First-principles data

Q: What does PBEsol+SOC give for WC-type NbN (P-6m2)?
A: The calculated band gap is 0.00 eV.
In the lab, NbN (phase not stated) shows a band gap of 0 eV (a metal, no gap).

Q: What does rev-vdW-DF2 give for hexagonal ZrTaNb2N4 (P-6m2)?
A: The calculated band gap is 0.00 eV.